{"formula": "tetragonal VTaC₂", "sg": "P4/mmm, no. 123", "xc": "PET-OMat-S (machine-learned potential)", "bulk modulus [GPa]": 299}
{"formula": "MnS", "sg": "Fm-3m", "xc": "r2SCAN", "net moment [μB/atom]": 2.49}
{"formula": "molybdenum (Mo)", "case": "(111) film, about 13 Å thick, with Nb for the outermost Mo", "xc": "PBE", "calculated band gap [eV]": 0.00}
{"formula": "cubic MoOSe (001) surface", "sg": "P2₁3, no. 198", "case": "11.1 Å film", "xc": "PET-OMAD-S (machine-learned potential)", "remark": "doubtful: the cells may differ in a second way, such as a distortion that only some of them made, so their differences needn't come from the stated change", "surface energy [J/m2]": 0.03}
{"formula": "rhombohedral NbTi₃C₄", "sg": "R3̄m, no. 166", "case": "Cl-for-C substitution (next to 6 Ti), 1 in 16", "xc": "PBE", "density of states within about 0.4 eV of the Fermi level [states/eV per atom]": 0.306}
{"formula": "alpha-beryllium dichloride", "sg": "Ibam, no. 72", "case": "Br-for-Cl substitution, 1 in 20", "xc": "r²SCAN+D4", "remark": "doubtful: it includes the strain energy of another functional's geometry", "substitution energy [eV]": 0.53}
{"formula": "tetragonal LaMn₂Ge₂ (101) surface", "sg": "I4/mmm, no. 139", "case": "3.8 Å film", "xc": "MACE-MPA-0 (machine-learned potential)", "surface energy [J/m2]": 1.36}
{"formula": "cubic BeFeCoSi (110) surface", "sg": "F4̄3m, no. 216", "case": "3.8 Å film", "xc": "PBEsol", "remark": "doubtful", "density of states within about 0.2 eV of the Fermi level [states/eV per atom]": 1.518}
{"formula": "orthorhombic Li₂AgAu₅", "sg": "C222, no. 21", "xc": "PBE", "density of states within about 0.4 eV of the Fermi level [states/eV per atom]": 0.261, "energy of mixing from LiAg3 and LiAu3 in the I4/mmm structure [meV/atom]": -16.82}
{"formula": "rhombohedral indium metal (In)", "sg": "R3̄m, no. 166", "case": "(101̄1) surface plane, 8.6 Å film", "xc": "WC", "density of states within about 0.2 eV of the Fermi level [states/eV per atom]": 0.495}
{"formula": "orthorhombic Li₄CuAgAu₂O₄", "sg": "Fmm2, no. 42", "xc": "PBEsol", "mean distance from Cu to its 2 nearest neighbours [Å]": 1.865}
{"formula": "NiSi2", "sg": "Fm-3m", "case": "(111) surface, 12.6 Å film", "xc": "PBE", "work function [eV]": 4.56, "experiment": "NiSi2 (Fm-3m): work function = 5.03 eV"}
{"formula": "tetragonal Ba₂YCu₃O₈", "sg": "P4/mmm, no. 123", "case": "neutral Cu vacancy (6-fold site), 28-atom cell", "xc": "r2SCAN", "density of states within about 0.4 eV of the Fermi level [states/eV per atom]": 0.602}
{"formula": "triclinic Re₃S₄Cl", "sg": "P1̄, no. 2", "case": "sheet, 2 layers", "xc": "PBE+D3(BJ)", "mean distance to the nearest neighbour [Å]": 2.377, "height between the outermost atoms [Å]": 15.88, "mean spacing of the layers [Å]": 7.984}
{"formula": "TiCrC2", "sg": "R-3m", "case": "(10-10) surface, 5.1 Å film", "xc": "PET-OMat-S (machine-learned potential)", "surface energy [J/m2]": 2.71}
{"formula": "monoclinic Sn₂GeC₃Si₄", "sg": "Cm, no. 8", "xc": "r2SCAN", "remark": "doubtful: the cell and its end members may not have kept one structure", "energy of mixing from SnGe2Si2 and SnC2Si2 in the Cm structure [meV/atom]": -109.0}
{"formula": "orthorhombic PtNiSi₂", "sg": "Pmn2₁, no. 31", "xc": "LDA", "density of states within about 0.2 eV of the Fermi level [states/eV per atom]": 0.266}
{"formula": "hexagonal Fe₃Ge₂ (112̄0) surface", "sg": "P6̄m2, no. 187", "case": "5.9 Å film", "xc": "r2SCAN", "net moment [μB/atom]": 1.43}
{"formula": "rhombohedral BiSbSeTe₂", "sg": "R3m, no. 160", "case": "Pb-for-Sb substitution, 1 in 7", "xc": "PBE+D3", "remark": "doubtful: it includes the strain energy of another functional's geometry", "substitution energy [eV]": -0.27}
{"formula": "HfSiO4", "sg": "I41/amd", "case": "(110) surface, 9.3 Å film", "xc": "PBE", "ionization energy [eV]": 7.88}
{"formula": "tetragonal SrCu₂Ge₂", "sg": "I4/mmm, no. 139", "xc": "PBEsol", "energy of formation [eV/atom]": -0.41}
{"formula": "trigonal HfZr₂N₃", "sg": "P3̄m1, no. 164", "xc": "PBE", "remark": "without LO-TO splitting", "top optical phonon [cm-1]": 509}
{"formula": "monoclinic GeSi₂N₄", "sg": "Pm, no. 6", "case": "C-for-N substitution (site 5 of 8), 1 in 16", "xc": "PBEsol", "lattice constant a [Å]": 7.779, "lattice constant b [Å]": 2.985, "lattice constant c [Å]": 7.808, "mean distance from the doped site to its 3 nearest neighbours [Å]": 1.823, "change in volume per atom [%]": 1.283}
{"formula": "CuAsS", "case": "(001) film, about 11 Å thick", "xc": "HSE06", "calculated band gap [eV]": 0.00}